DFT results

Crystal	Symmetry	Case	Method	Result
Ge4SPoTe2	Fmm2, No. 42	+2.4% biaxial strain in the (001) plane	SCAN	calculated smallest direct gap 0.314 eV
Fe-Pt-Co-Pd compound Fe8Pt6CoPd	P-1, No. 2	at 5 GPa	r2SCAN	density of states within about 0.4 eV of the Fermi level 0.509 states/eV per atom; spin polarisation near the Fermi level -54.06 %; largest spin moment on one atom 3.310 μB